First-principles data

crystal	case	theory	remark	vertical defect level above the valence band edge of amorphous Al₂O₃, charge state -2 to -1 [eV]	ionic relaxation energy in charge state -1 after a vertical transition from charge state -2 [eV]	mass-weighted atomic displacement on charge capture or emission, ΔQ (-1/-2) [amu^½ Å]
O-vacancy defect near the interface of an amorphous Al₂O₃ film on amorphous SiO₂	2.6 Å into the amorphous Al2O3 from interface 1, at a site bonded to 3 Al	HSE	one site in one model; a metastable level; the glass itself may hold the carrier; not converged with the cell's size; this method missed its lab check; includes rebonding	2.94	1.98	10.4